DFT results

| crystal | symmetry | case | functional | result |
|---|---|---|---|---|
| orthorhombic ordered Si0.5Ge0.25Sn0.25 | Fmm2 | (100)-oriented surface, H-passivated thin film, t = 12.1 Å | HISS | ionization energy 4.93 eV |
| orthorhombic SnAl3Nb12 | Pmmm | neutral niobium-site vacancy (V_Nb) (site 3 of 5), 32-atom supercell, referenced to the pure elements | GGA-PBEsol | E_form 2.47 eV |
| tetragonal Sn4Cu | P4/nbm | (101)-oriented surface, film thickness 6.4 Å | GGA-PBEsol | density of states within about 0.2 eV of the Fermi energy 0.431 states/eV per atom |
| tetragonal IrTi2Si2 | P4/mbm | (100)-oriented surface, film thickness 9.1 Å | HSE06 hybrid DFT | density of states within about 0.2 eV of the Fermi energy 0.350 states/eV per atom |